DFT results

Crystal; Symmetry; Case; Functional; Bader charge of the W atom in charge state +3 [e]; Bader charge of the W atom in charge state +1 [e]; Bader charge of the W atom in charge state 0 [e]
In3AlAs4; P-43m; interstitial W, an ordered alloy; r2SCAN+rVV10; 0.76; 0.48; 0.08